Calculated properties

The Hf(Si)–Hf(Si) center in beta-Si₃N₄ (charge -1, spin 1/2, about C1 symmetry, nucleus: Si with 4 N at 1.66 to 1.74 Å, 3.06 Å from the atom with the most spin) was studied in DD-PBE0 on HSE06 geometries (remark: the isotropic part lacks core polarization), where its A_iso(²⁹Si) equals -45.1 MHz and its ²⁹Si dipolar hyperfine coupling T (A∥ = a_iso + 2T) equals -2.33 MHz.
Within PBEsol on HSE06 geometries, the Se(Si)–Al(Si) center in diamond cubic Si (Fd3̄m, #227) (charge 0, spin 1/2, about C3v symmetry, nucleus: Si with 4 Si at 2.36 Å, 3.7 Å from the atom with the most spin, mean of 6 alike) (remark: probably depends on the cell's size; the isotropic part lacks core polarization) is found to have an A_iso(²⁹Si) of -13.8 MHz and a ²⁹Si dipolar hyperfine coupling T (A∥ = a_iso + 2T) of -0.66 MHz.
Within r²SCAN on HSE06 geometries, a Ta(Si) center in 4H-SiC (P6₃mc, #186) (4H polytype, charge 0, spin 1/2, on the quasi-cubic site of Si, about C1 symmetry, nucleus: Si with 4 C at 1.87 to 1.90 Å, 3.21 Å from the atom with the most spin) (remark: not fully relaxed; the isotropic part lacks core polarization) is found to have an A_iso(²⁹Si) of -66.4 MHz and a ²⁹Si dipolar hyperfine coupling T (A∥ = a_iso + 2T) of -2.76 MHz.